Simulation summary

molybdenum silicide (MoSi₂) (I4/mmm, no. 139), randomly distributed H interstitials, mean over directions with stationary atoms, 12.2 defects for every 100 sites of the host lattice by PBEsol + Kubo-Greenwood (remark: not checked against measurements; may be somewhat high, as the method gives the perfect crystal a resistivity too; the host has few or slow carriers, so it may be off severalfold) → residual resistivity ρ_0 13.5 μΩ cm, residual electrical resistivity normalized by defect concentration 1.1 μΩ cm per % of sites
single Ru atom adsorbed on Hf(0001) by PBEsol → nearest Hf neighbor distance in the transition-state geometry of the most favorable hop 2.47 Å, perpendicular height at the transition state for the most favourable hop, referenced to the clean surface's highest atom 1.71 Å, unsigned Hirshfeld spin moment of the adatom in the transition state for the easiest hop 0.00 μ_B
amorphous InGaZnO₄, O atom (of those within 4 Å) whose 1s level changes most at an O vacancy (charge +2) by r2SCAN (remark: such values missed their lab check; a learned potential made the glass; some sites include a lasting rearrangement of the glass) → average absolute ¹⁷O quadrupole coupling constant C_Q for the 3 sites where O is bonded to 1 In and 2 Zn 3.81 MHz
isolated K⁰–Co⁰ atom pair, ΔE = E_pair − ΣE_atom, lowest electronic state identified by scalar-relativistic PBE0 (remark: not checked against measurements) → pair potential V(r) at r = 1.1 Å 39.52 eV, pair potential V(r) at r = 1.2 Å 25.11 eV, pair potential V(r) at r = 1.3 Å 15.91 eV, pair potential V(r) at r = 1.4 Å 10.19 eV, pair potential V(r) at r = 1.5 Å 6.726 eV, pair potential V(r) at r = 1.6 Å 4.281 eV
reaction CN* → C* + N* on Si-terminated C54-TiSi2(111) by r2SCAN+rVV10//rev-vdW-DF2 (remark: not checked against measurements; the surface itself rearranges) → energy change of the surface reaction, each species adsorbed on its own -1.33 eV
reaction Ru(PF3)* → Ru* + PF3* on Ru(0001) precovered with 5.9 CO per nm², surface cell area 1.02 nm² by harmonic transition-state theory on optB88-vdW//rev-vdW-DF2 (remark: the same calculation in rev-vdW-DF2 missed its lab check on clean surfaces' barriers) → log₁₀ of the forward rate constant k_f (s⁻¹) at 200 °C 8.8, log₁₀ of the forward rate constant k_f (s⁻¹) at 300 °C 9.4, log₁₀ of the forward rate constant k_f (s⁻¹) at 400 °C 9.8, log10 of the reverse rate coefficient in s⁻¹ per surface site at 300 °C, for unit coverages of the reacting species 7.7
gaseous PtO(OH), name: hydroxooxoplatinum by ωB97X-D3(BJ) → stockholder (Hirshfeld) charge on Pt 0.36 e, partial charge (Hirshfeld) of the lone O on central Pt -0.23 e, Hirshfeld partial charge of the OH fragment -0.14 e, Hirshfeld N_α − N_β for the Pt atom 0.41, Hirshfeld atomic spin population of the lone oxygen atom on the central platinum 0.60, sum of Hirshfeld spin populations on O and H of the hydroxo ligand -0.01
Mo(110) (clean surface), C atom (in C6H5CoO; bonded to O and Co, and to 3 Mo of the surface) of the adsorbed product of the step CoCp(CO)2 → Co(C5H5)(CO)* + CO*, 0.89 nm⁻² coverage by RPBE ΔSCF on r2SCAN+rVV10 geometries (remark: its lab check passed, but had no case like this; the product may have lower forms) → C 1s binding energy (referenced to the Fermi level, calibrated to one measured line) 284.48 eV
cyclopentadiene adsorbed on Pt(111) by RPBE//rev-vdW-DF2 (remark: the same calculation in rev-vdW-DF2 missed its lab check on binding energies) → Gibbs adsorption energy within the harmonic approximation at 200 °C and 10 Pa 0.58 eV, Gibbs adsorption energy within the harmonic approximation at 300 °C and 10 Pa 0.87 eV, Gibbs adsorption energy within the harmonic approximation at 400 °C and 10 Pa 1.16 eV
gaseous AlMe(NMe3), name: methyl(trimethylamine)aluminium by ωB97M-V//ωB97X-D3(BJ) → E(cation, optimized) − E(cation, neutral geometry) -0.37 eV
reactant complex of the gas-phase reaction Hf(CH3O)(MeCp)2(CH3) + Si(OH)(NH2)3 → Hf(OSi(NH2)3)(MeCp)2(CH3) + CH3OH, singlet; second reactant: a molecular model of a silanol on nitride; surface modeled: silicon nitride by ωB97X-D3(BJ) → distance between the H and O atoms that become bonded in the reaction 1.82 Å, Mayer bond order (MBO) of the H–O bond created during the reaction 0.06
clean p(2×2)-reconstructed Ge(100) surface with buckled dimers, etch step (*Ge)2(*GeF)GeF → (*Ge)2GeF2 + *Ge (F moving from its neighbour; once the site has reacted with 1 F2), 1.28 nm² surface cell by r2SCAN+rVV10 (remark: not checked against measurements) → reaction energy 1.13 eV
process BH₂I(g) + e⁻ → BH₂(g) + I⁺(g) + 2e⁻ by PBE0-D3(BJ)//ωB97X-D3(BJ) (remark: not checked against measurements) → thermodynamic threshold (T = 0 K) 14.08 eV
the gas-phase ion-pair formation e⁻ + cyclohexene → C6H9⁺ (SMILES [CH]1C=CCCC1) + H⁻ + e⁻ by ωB97M-V//ωB97X-D3(BJ) (remark: not checked against measurements) → thermodynamic threshold (T = 0 K) 9.66 eV
Mn(OH)₂⁻ + O dissociation channel of electron attachment to an isolated MnO(OH)₂ molecule by B2GP-PLYP-D3(BJ)//ωB97X-D3(BJ) (remark: not checked against measurements; spin-contaminated) → thermodynamic threshold (T = 0 K) 1.58 eV
NH bound to hydroxylated monoclinic HfO₂(-111), areal OH densities: terminal 2.3/nm², bridging 2.3/nm², 0.76 intact molecules per nm² by ωB97M-V//r2SCAN+rVV10 (remark: not checked against measurements) → adsorption energy E_ads (negative = exothermic) -2.05 eV
CF₃CFCN⁻ + F dissociation channel of electron attachment to an isolated C₂F₅CN molecule, parent molecule: pentafluoropropionitrile by B2GP-PLYP-D3(BJ)//ωB97X-D3(BJ) (remark: not checked against measurements) → thermodynamic threshold (T = 0 K) 1.82 eV
gaseous InCl2(NHtBu), name: (tert-butylamido)dichloroindium by binary-encounter-Bethe (BEB) theory on Hartree-Fock orbitals with an ωB97M-V threshold (remark: not checked against measurements) → electron-impact TICS at 70 eV 21.8 Å², electron-impact TICS at 100 eV 21.4 Å², electron-impact TICS at 200 eV 17.2 Å², electron-impact TICS at 500 eV 10.3 Å², electron-impact TICS at 1000 eV 6.26 Å²
4H-SiC, complex of the oxygen interstitial and a boron-for-carbon substitution, 4H polytype, charge 0, spin 1/2, on the hexagonal site of C, about Cs symmetry, nucleus: Si with 1 O at 1.85 Å, 3 C at 1.86 to 1.91 Å and 1 B at 2.09 Å, 2.09 Å from the atom with the most spin by DD-PBE0 on HSE06 geometries (remark: this charge is never the stable one) → atomic spin population (Voronoi partitioning) 0.140 electrons
Ti-Al compound TiAl₃ (I4/mmm, no. 139), O at a vacancy trap on the Ti sublattice by PBEsol on rescaled r2SCAN geometries (remark: not checked against measurements) → base-10 logarithm of the number of vacancies per host atom needed to bind half of the oxygen atoms at 100 °C -12.9, base-10 logarithm of the number of vacancies per host atom needed to bind half of the oxygen atoms at 400 °C -7.4, base-10 logarithm of the number of vacancies per host atom needed to bind half of the oxygen atoms at 800 °C -4.8
zinc-blende InAs, carbon-for-indium substitution, defect charge +1, carrier-phonon scattering not included by PBEsol (partly with r2SCAN force constants) + T-matrix and Boltzmann transport (remark: the same calculation in r2SCAN missed its lab check on dopants that give free carriers; the defect's scattering is probably a little low; from a small supercell, whose images affect the defect strongly; the host's gap nearly or wholly closes in this functional) → 300 K lattice thermal conductivity at a defect density of 1E17 cm-3 20.8 W/(m·K), κ_ph (T = 300 K, n_def = 1 × 10¹⁸ cm⁻³) 20.6 W/(m·K), k_L (300 K, defect conc. 1e19 cm⁻³) 18.9 W/(m·K), phononic thermal conductivity at 300 K with 1 × 10²⁰ defects per cubic centimeter 12.9 W/(m·K), κ_ph (T = 300 K, n_def = 1 × 10²¹ cm⁻³) 6.08 W/(m·K)
wurtzite GaN (P63mc), H on N's site, neutral, H relaxed off the site, like an interstitial beside a vacancy by r2SCAN → off-centre shift of hydrogen relative to the lattice site 1.18 Å
theta-Al₂O₃, complex of the hydrogen interstitial and a silicon-for-aluminum substitution, most stable geometry for each charge state by DD-r2SCAN (remark: the pair may not be bound; not checked against measurements) → V_rel (q = +2, E_F = VBM) 1.3 Å3, relaxation volume in charge state +2 with the Fermi level at the conduction band minimum 15.8 Å3, formation energy shift per percent of tensile biaxial (001) strain, q = +2, at E_F = E_V -64 meV/%, dE^f/dε under [100] uniaxial tension, charge state +2, E_F = E_V -40 meV/%
amorphous indium gallium zinc oxide with an atomic ratio of In:Ga:Zn = 1:1:4, 13 non-hydroxyl O atoms (those within 4 Å of the defect) at interstitial H (charge +1; as a hydroxyl; nearest metals Ga at 2.4 Å, Zn at 2.6 Å, In at 2.6 Å, Ga at 3.1 Å and Ga at 3.5 Å) by r2SCAN (remark: not checked against measurements; a learned potential made the glass; without the cell's charged background, about 0.2 eV higher per unit of positive charge) → average defect-induced change in the initial-state O 1s binding energy of the same atoms 0.14 eV
gas-phase dissociative ionization e⁻ + TiCp → Ti⁺ + Cp + 2 e⁻ by r2SCAN-D4//ωB97X-D3(BJ) (remark: not checked against measurements; a ground state's spin is unsure) → thermodynamic threshold (T = 0 K) 10.18 eV
SnH₂F → SnHF + H (gas phase) by ωB97M-V//ωB97X-D3(BJ) (remark: not checked against measurements) → bond dissociation energy at 0 K 1.53 eV
gaseous GeHI, name: iodogermylene by B2GP-PLYP-D3(BJ)//ωB97X-D3(BJ) (remark: not checked against measurements; probably a little low, as the bonds to iodine come out too short) → E(neutral) − E(anion) with both at the neutral equilibrium geometry 1.29 eV, E(neutral) − E(anion) at the anion's equilibrium geometry 1.55 eV
cadmium sulfide (CdS) (F-43m, no. 216), intrinsic stacking fault (ISF) on (111), spacing between periodic images d = 47 Å by r2SCAN (remark: not checked against measurements; a shift away from the gap comes only from the repetition) → calculated decrease in band gap -0.003 eV, valence band edge shift with respect to the perfect crystal 0.006 eV, conduction band offset relative to the perfect crystal (positive upward) 0.010 eV
Co(0001) (clean surface), surface Co atom (bonded to 9 Co, and to Cl and Mo of the adsorbate; 0.2 Å above the adsorbate-free surface's top heavy atom) beside the adsorbed product of the step MoO2Cl2 → MoOCl2* + O*, 1.19 nm⁻² coverage by r2SCAN+rVV10 (remark: the product may have lower forms) → shortest Co–Co bond length 2.46 Å, longest Co–Co bond 2.55 Å, cobalt–chlorine bond distance to the adsorbate 2.37 Å, cobalt–molybdenum bond distance to the adsorbate 2.73 Å
Cl–Si(100)(2×1) with one Si–Cl bond per dimer atom, F atom (bonded to Hf; F-Hf 1.96 Å) of intact adsorbed HfF4, 0.85 nm⁻² coverage by PBEsol ΔSCF on r2SCAN+rVV10 geometries (remark: not checked against measurements; at best metastable, as a reacted form is lower) → F 1s binding energy minus that of F bonded to Hf in gaseous HfF₄ -2.61 eV
hydroxylated monoclinic ZrO₂(-111) facet bearing 4.5 bridging OH groups per square nanometer, bis(ethylcyclopentadienyl)ruthenium adsorbed on a full inhibitor layer of butylphosphonic acid (bound by BuPO3H2 + OH* → PC4H10O3* + H2O; 4.5 per nm²), less one molecule per cell,, lateral cell area 1.33 nm², under 10 Pa of gas by transition-state theory on optB88-vdW//r2SCAN+rVV10 (remark: not checked against measurements; the reference layer relaxed to a lower form; with estimated vibrations) → log₁₀ of the equilibrium fractional surface coverage of the undissociated molecule at 250 °C, reactions excluded -2.8
equilibrium in water between reactants [VO₂(OH)₂]⁻ + C₂H₂O₄ and products [VO₂(C₂O₄)(H₂O)]⁻ + H₂O, ligand, in any protonation state: oxalate by r2SCAN-D4/SMD//B3LYP-D4 with no outer waters (remark: not checked against measurements, and ωB97M-V/SMD's mean absolute error on binding constants is 8.1 log units) → base-10 logarithm of the equilibrium constant at 25 °C 7.4